DFT results

At the PBE+D3(BJ) level, an atomically thin sheet of In2GaSe3 in Cm (layer count 2) shows a cleavage energy of 0.3 J/m².
According to PBE+D3(BJ), an atomically thin sheet of InTe in P6_3/mmc (layer count 1) has a cleavage energy of 0.3 J/m².